- hexagonal AlSi2ON3 in P6_3/m, #176: r2SCAN density 3.13 g cm⁻³, energy relative to competing phases 32 meV/atom, atomization energy per atom 6.07 eV atom⁻¹; vs expt.: density 3.112 g/cm³ (β, calculated from lattice parameters)
- rhombohedral Hf3O2 in R-3c, #167, spin-orbit: if heavy: the bands' velocities (r2SCAN, with PBEsol's spin-orbit correction) plasma energy ħω_p (r2SCAN) 1.87 eV
- trigonal MoP2S2 in P3m1, #156, temperature: 300: Boltzmann equation in r2SCAN+rVV10 (remark: relaxed again to a c axis 7% longer than its try's) κl,avg (300 K, phonon BTE, r2SCAN) 57.75 W/m·K, lattice thermal conductivity along the least conductive direction at 300 K (dispersion-corrected r2SCAN) 0.73 W/m·K, highest-to-lowest directional ratio of lattice thermal conductivity κl at 300 K obtained by solving the BTE with r2SCAN force constants 118.70, mode-averaged phonon linewidth normalized by frequency at 300 K in r2SCAN with van der Waals corrections 0.3 %, proportion of κL due to wave-like phonon tunnelling at 300 K (Boltzmann equation, r2SCAN) 0.09 %
- rhombohedral CuBe2CoO4 in R-3m, #166: r2SCAN+U incompressibility 212 GPa
- tetragonal Ta2Ru4ZnSn in P4/mmm, #123: HSE06 formation energy -0.65 eV atom⁻¹
- tetragonal Sc4CON2 in P4/mmm, #123: r2SCAN density 4.20 g cm⁻³, energy relative to competing phases 69 meV/atom, atomization energy per atom 6.60 eV atom⁻¹, N(EF) 0.13 per eV per atom
- orthorhombic NdCuO3 in Pnma, #62: r2SCAN+U with the gap of HSE06, with independent particles film extinction coefficient at 365 nm 1.25, n_film(365 nm) 2.30
- HfTaW2C in P4/mmm: r2SCAN formation energy -0.33 eV atom⁻¹